Calculated properties

α-cristobalite SiO2(101) with 4.9 single silanols per nm², etch step (*O)2SiF2 + HCl(g) + NH3(g) → (*O)SiClF2 + *OH + NH3(g) (HCl breaking the Si-O back bond, with NH3 as the proton's relay; once the site has reacted with 1 HF), 1.63 nm² cell / r2SCAN+rVV10 (remark: the saddle covers only a later part of the step) / zero-point correction to the barrier measured from the separated reactants 0.19 eV